Calculated properties

Formula, Space group, Case, Method, Result
InGaO3 II, -, -1.5% uniaxial strain along [0001], MACE-MPA-0+D3(BJ) (machine-learned potential), strain energy Es 1.560 meV atom⁻¹; axial stress under uniaxial loading (tensile positive) -2.799 GPa
LiAuS, #70, +1% biaxial strain in the (100) plane, DFT (LDA), strain energy Es 0.651 meV atom⁻¹; average in-plane stress (tensile positive) 0.598 GPa
In4GaP2Sb3, #160, +2.4% uniaxial strain along [0001], PBE+D3(BJ), strain energy Es 4.376 meV atom⁻¹; axial stress under uniaxial loading (tensile positive) 1.938 GPa
Sn3SiO8, #47, +1% biaxial strain in the (010) plane, PET-OMat-S (machine-learned potential), strain energy Es 3.248 meV atom⁻¹; average in-plane stress (tensile positive) 4.411 GPa
Hf2TiSiO8, #35, "+2% biaxial strain in the (100) plane, other dimensions held", PET-OMat-S (machine-learned potential), strain energy Es 15.34 meV atom⁻¹; average in-plane stress (tensile positive) 10.49 GPa
Al4PAs2Sb, #6, -0.75% biaxial strain in the (010) plane, GFN1-xTB (tight binding), strain energy Es 0.937 meV atom⁻¹; average in-plane stress (tensile positive) -0.893 GPa
ZrTiTe4, -, "free-standing 2D crystal, -1.2% biaxial strain in its plane", DFT-PBEsol, strain energy Es 1.901 meV atom⁻¹; mean in-plane 2D stress (positive = tensile) -0.511 N/m
WS2, -, "free-standing 2D crystal, +4% biaxial strain in its plane", Stillinger-Weber (force field), strain energy Es 39.71 meV atom⁻¹; mean in-plane 2D stress (positive = tensile) 5.160 N/m
Ge5SiN8, #82, -4.5% biaxial strain in the (100) plane, PET-OMAD-S+D3(BJ) (machine-learned potential), strain energy Es 29.78 meV atom⁻¹; average in-plane stress (tensile positive) -8.968 GPa
WSeTe, -, "free-standing 2D crystal, +1.5% uniaxial strain along a shortest lattice vector", DFT-PBEsol, strain energy Es 2.370 meV atom⁻¹; uniaxial membrane stress (negative in compression) 1.543 N/m
Fe2O3, #167, "+3% biaxial strain in the (0001) plane, other dimensions held", rigid-ion Morse (force field), strain energy Es 27.39 meV atom⁻¹; average in-plane stress (tensile positive) 14.47 GPa
Sr2TiNbO6, #123, -1% biaxial strain in the (001) plane, PET-OMat-S (machine-learned potential), strain energy Es 2.971 meV atom⁻¹; average in-plane stress (tensile positive) -3.753 GPa